According to PET-OMat-S (machine-learned potential), hexagonal W2SeTe3 in P-6m2 (P3m1 ordered phase, 0% dissimilar pairs) (remark: doubtful: it includes the strain energy of another functional's geometry) has an energy per atom referenced to the P3m1-ordered phase with 7% unlike pairs of 0.978 meV per atom.